Computed values

We ran r2SCAN on Ir2Ni5Pt7Ag2 (I-42m) (remark: doubtful) and found that its atomic volume is 14.1 Å³/atom.
We ran PET-OMat-S (machine-learned potential) on arsenopyrite-type FeAsSe and found that its atomic volume is 16.0 Å³/atom.